First-principles data

Q: What does AM05 give for Pd5Sr in P6/mmm, hexagonal?
A: The enthalpy of formation is -0.34 eV/atom.

As measured, unstrained TiBaO3 (P4mm) has a smallest direct gap of 3.05 eV (298 K, optical absorption).
Q: What does HSE06 give for rhombohedral TiBaO3 (uniaxial strain ∥ [11-20]: +1%)?
A: The calculated minimum direct energy gap is 4.082 eV.